solid Cd(C8H18O4)(hfac)2 (C8H18O4 has SMILES COCCOCCOCCOC), molecular crystal, space group Pna21, 4 formula units per primitive cell / rev-vdW-DF2 / average Cd–O bond length 2.377 Å / nearest F–H distance between neighboring molecules 2.45 Å / shortest H···H contact between neighboring molecules 2.24 Å / shortest F···F contact between neighboring molecules 2.78 Å